Calculated properties

Tl2CuZnScTe4 in R3m by a learned potential, on a structure that the potential relaxed and DFT didn't -> equilibrium volume V0 from ML force field relaxation only (no DFT relaxation) 28.47 Å³ per atom, energy of formation ΔEf from a machine-learned interatomic potential at the geometry optimized with that potential rather than DFT -0.614 eV/atom, energy relative to competing phases from a machine-learning potential, on a geometry optimized with the potential but not with DFT 38 meV atom⁻¹
Zn2InPS2 in Cmc21, temperature: 300 by Boltzmann equation in the hybrid HSE06 -> mean phonon thermal conductivity at 300 K from Boltzmann transport with the HSE06 hybrid functional 23.10 W/(m K), lattice thermal conductivity along the least conductive direction at 300 K (BTE, HSE06) 22.24 W/(m K), ratio of κL along the most conductive direction to that along the least conductive at 300 K (Boltzmann transport, HSE06) 1.06, mean relative phonon linewidth at 300 K (BTE, HSE06) 1.80 %, coherence (tunnelling) conductivity normalised to total κL at 300 K (HSE06 + BTE) 1.00 %
monoclinic HfAl4MgN6 in Cm, no. 8 by r²SCAN, of the electrons alone, at long wavelengths -> linear birefringence 0.073, refractive index 2.167
β-HfB2O5 (010) by r²SCAN -> surface energy σ 1.3 J m-2
monoclinic Au5Gd3O12 in C2/c, no. 15 by r²SCAN -> elastic shear modulus 52 GPa, Young's modulus E 138 GPa
trigonal Ti4AlBe3N7 in P3m1, no. 156 by linear response in r²SCAN -> λep 0.64
rhombohedral PbRbF3 (10-14) in R3c, no. 161 by r²SCAN+rVV10 -> surface energy σ 0.3 J m-2
monoclinic Al2Ge2O7 in P2/m, no. 10 by r²SCAN, from the elastic constants -> vL (polycrystal) 8.74 km s⁻¹, polycrystalline shear wave velocity vs 4.95 km s⁻¹, elastic Debye temperature 763 K